First-principles data

Formula & System & Functional & Remark & Result \\
\hline
t-ZrO$_{2}$ (101) slab in vacuum (P42/nmc, 6 cation layers) & indexed on a 3.6 × 3.6 × 5.2 Å cell, with 2 H2O taken up on each face per 45 Å² cell & r²SCAN on r²SCAN+rVV10 geometries & the same calculation in r2SCAN+rVV10 missed its lab check & surface energy σ (mean of both faces, relative to the crystal and free H2O at 0 K) 0.28 J/m2; energy of adsorption on the initially bare film, per H$_{2}$O (negative when energetically favoured) -1.367 eV \\
t-HfO$_{2}$ (100) slab in vacuum (P42/nmc, 5 cation layers) & indexed on a 3.6 × 3.6 × 5.2 Å cell, bare & r²SCAN on r²SCAN+rVV10 geometries & not checked against measurements; it may have no barrier to the lower form; only metastable & surface energy σ (mean of both faces) 1.73 J/m2; E$_{rel}$ (reference: bulk monoclinic P21/c) 941.8 meV per cation; absolute difference in E$_{vac}$ between the top and bottom surfaces 0.00 eV \\